Task: estimate the HSE06 ΔSCF on r²SCAN geometries result for an In atom (neighbours O at 2.10, 2.11, 2.18, 2.20 and 2.20 Å; nearest metal Zn at 3.28 Å) in amorphous InGaZnO4 (defect-free, quenched sample 1) (remark: not checked against measurements; a learned potential made the glass).
Answer: core-level In 3d binding-energy shift (relative to its element's mean in the defect-free film) 0.53 eV